DFT results

Crystal & Case & Theory & Remark & Segregation energy ΔE$_{seg}$ from a bulk Ir substitutional site (negative if bound) [eV] \\
\hline
Ti at the fcc Ir Σ5 (210)[001] symmetric tilt GB & on the most open Ir site of the GB, 1 solute/0.83 nm² & r2SCAN meta-GGA & this method missed its lab check & 0.12 \\